Computed values

Task: estimate the hybrid DFT (HSE06) result for W_Hf defect near the interface between amorphous HfO₂ and the amorphous SiO₂ beneath it (distance to interface 2 = 0.3 Å, in a-HfO₂, O coordination number 7) (remark: one site in one model; this method missed its lab check; includes rebonding).
Answer: Franck–Condon (vertical) transition level from charge 0 to -1, above E_v of a-HfO₂ 5.87 eV, energy gained by relaxing the defect in charge state -1 from the geometry of charge state 0 1.80 eV, Franck–Condon (vertical) transition level from charge -1 to 0, above E_v of a-HfO₂ 2.44 eV, energy gained by relaxing the defect in charge state 0 from the geometry of charge state -1 1.63 eV and ΔQ (0/-1) 19.8 amu^½ Å